First-principles data

CaMgAs2O7 (space group C2, No. 5); r2SCAN+rVV10; density: 3.89 g/cm³; energy relative to competing phases: 11 meV/atom; E_coh: 4.95 eV atom⁻¹
Li5La2Y (space group P4/mmm, No. 123); r2SCAN; density: 3.05 g/cm³; E_coh: 2.45 eV atom⁻¹; DOS at EF: 0.749 per eV per atom
Mg2ScSbO6 (space group R3, No. 146); r2SCAN; density: 4.68 g/cm³; energy relative to competing phases: 16 meV/atom; E_coh: 5.44 eV atom⁻¹
K2MgH4 (space group I4/mmm, No. 139); r2SCAN; density: 1.63 g/cm³; energy relative to competing phases: -6 meV/atom; E_coh: 2.17 eV atom⁻¹
LiMgCl3 (space group C2/m); r2SCAN+rVV10; density: 2.28 g/cm³; energy relative to competing phases: 18 meV/atom; E_coh: 3.64 eV atom⁻¹
RbGeCl3 (space group Pna21); r2SCAN; density: 2.77 g/cm³; energy relative to competing phases: 18 meV/atom; E_coh: 3.20 eV atom⁻¹
Na2CaTiS4 (space group C2); r2SCAN+rVV10; density: 2.68 g/cm³; E_coh: 4.43 eV atom⁻¹
CsZr2(PO4)3 (space group R-3c); r2SCAN+rVV10; density: 3.74 g/cm³; energy relative to competing phases: -45 meV/atom; E_coh: 6.20 eV atom⁻¹; vs measured: density 3.75 g/cm³ (single crystal, X-ray density, X-ray diffraction)
AcInSe2 (space group R-3m, No. 166); r2SCAN; density: 6.06 g/cm³; energy relative to competing phases: 113 meV/atom; E_coh: 4.29 eV atom⁻¹
In(SH)S (space group Pmn21); r2SCAN; density: 4.05 g/cm³; E_coh: 3.19 eV atom⁻¹
Ba2HfSe4 (space group I4/mmm, No. 139); r2SCAN+rVV10; density: 5.93 g/cm³; energy relative to competing phases: 40 meV/atom; E_coh: 5.18 eV atom⁻¹
TaHSe2 (space group R3m, No. 160); optB86b-vdW; density: 8.33 g/cm³; energy relative to competing phases: -144 meV/atom
Na5CaSnSb (space group R3m, No. 160); r2SCAN+rVV10; density: 3.05 g/cm³; E_coh: 2.25 eV atom⁻¹
Rb4RaSrAg2 (space group R3m); r2SCAN+rVV10; density: 2.88 g/cm³; energy relative to competing phases: 42 meV/atom; E_coh: 1.73 eV atom⁻¹; DOS at EF: 0.66 per eV per atom
La2Os2I (space group C2/m); r2SCAN+rVV10; density: 9.08 g/cm³; energy relative to competing phases: -52 meV/atom; E_coh: 6.10 eV atom⁻¹; DOS at EF: 0.56 per eV per atom
ZnGeN2 (space group Pmc21, No. 26); r2SCAN; density: 6.09 g/cm³; energy relative to competing phases: 27 meV/atom; E_coh: 4.04 eV atom⁻¹